| Crystal | Symmetry | Case | Method | Remark | Result |
|---|---|---|---|---|---|
| Al4Sb3As | R-3m | - | LDA | - | lowest optical phonon at the zone centre (negative if imaginary) 59.84 cm⁻¹ |
| TiAlO3 | No. 148 | (0001) biaxial strain, ε = +0.5% | MACE-MPA-0 (machine-learned potential) | - | lowest optical phonon at the zone centre (negative if imaginary) 170.8 cm⁻¹ |
| InAl2BSb4 | R3m | - | PBEsol | - | lowest optical phonon at the zone centre (negative if imaginary) 31.23 cm⁻¹ |
| BaSiF6 | No. 225 | (001) biaxial strain, ε = +1.5% | r2SCAN | - | lowest optical phonon at the zone centre (negative if imaginary) 15.83 cm⁻¹; mean electronic relative permittivity 1.732; long-wavelength refractive index (mean over directions) 1.316; birefringence (extraordinary less ordinary index) 0.003 |
| MnCuP4 | No. 10 | - | r2SCAN | - | lowest optical phonon at the zone centre (negative if imaginary) 172.1 cm⁻¹ |
| NbTiFe | No. 74 | - | PBEsol | - | lowest optical phonon at the zone centre (negative if imaginary) 61.92 cm⁻¹ |
| Ag2SbGaO4 | No. 164 | - | PBEsol | - | lowest optical phonon at the zone centre (negative if imaginary) 21.16 cm⁻¹ |
| L12 NbIr3 | - | - | PBEsol | - | lowest optical phonon at the zone centre (negative if imaginary) 139.6 cm⁻¹ |
| K5AuCl4 | C2/m | - | PBEsol | - | lowest optical phonon at the zone centre (negative if imaginary) 39.51 cm⁻¹; mean electronic relative permittivity 2.697; long-wavelength refractive index (mean over directions) 1.642 |
| HgP2 | Pna21 | - | PET-OMat-S (machine-learned potential) | - | lowest optical phonon at the zone centre (negative if imaginary) 35.54 cm⁻¹ |
| SbI3Br2Cl6 | No. 2 | - | r2SCAN+D3(BJ) | - | lowest optical phonon at the zone centre (negative if imaginary) 34.47 cm⁻¹ |
| 1T-NbTe2 | P-3m1 | at 0.5 GPa | BEEF-vdW | - | lowest optical phonon at the zone centre (negative if imaginary) 104.6 cm⁻¹ |
| BaCdPt2O6 | No. 38 | - | PBEsol | - | lowest optical phonon at the zone centre (negative if imaginary) 57.63 cm⁻¹ |
| Zr2MoAu | Fm-3m | +3% biaxial strain in the (001) plane, other dimensions held | HISS | - | lowest optical phonon at the zone centre (negative if imaginary) 113.9 cm⁻¹ |
| Mg4IrCuIn2 | No. 187 | - | PBEsol | - | lowest optical phonon at the zone centre (negative if imaginary) 62.03 cm⁻¹ |
| CuAl | Pm-3m | +2.4% biaxial strain in the (001) plane, other dimensions held | EAM (force field) | - | lowest optical phonon at the zone centre (negative if imaginary) 285.2 cm⁻¹ |
| K4PtP2S8 | No. 2 | - | r2SCAN | - | lowest optical phonon at the zone centre (negative if imaginary) 40.44 cm⁻¹ |
| Sr2Li2CoO2S2 | No. 139 | - | PBEsol | - | lowest optical phonon at the zone centre (negative if imaginary) 100.2 cm⁻¹ |
| Ru2CuAl9 | No. 164 | - | PBEsol | - | lowest optical phonon at the zone centre (negative if imaginary) 97.52 cm⁻¹; resistivity from phonons at 300 K (in the basal plane) 20.65 μΩ cm; resistivity from phonons at 300 K (along c) 35.12 μΩ cm; electron-phonon coupling constant λ 0.392; electrons' mean free path at 300 K 7.700 nm |
| Ru2FePd5 | I4/mmm | - | SevenNet-0 (machine-learned potential) | not the ground state | lowest optical phonon at the zone centre (negative if imaginary) -187.3 cm⁻¹ |
| TiRh4 | No. 139 | - | r2SCAN | doubtful | lowest optical phonon at the zone centre (negative if imaginary) 47.37 cm⁻¹ |
| Pd4Se | No. 114 | (001) biaxial strain, ε = -2% | PBEsol | - | lowest optical phonon at the zone centre (negative if imaginary) 70.49 cm⁻¹ |
| Ta4ZrRh | No. 123 | - | PBEsol | - | lowest optical phonon at the zone centre (negative if imaginary) 67.17 cm⁻¹; resistivity from phonons at 300 K (in the basal plane) 28.96 μΩ cm; resistivity from phonons at 300 K (along c) 51.95 μΩ cm; electron-phonon coupling constant λ 0.871; electrons' mean free path at 300 K 2.720 nm |
| Ta4FeCo | No. 97 | - | r2SCAN | - | lowest optical phonon at the zone centre (negative if imaginary) 86.87 cm⁻¹ |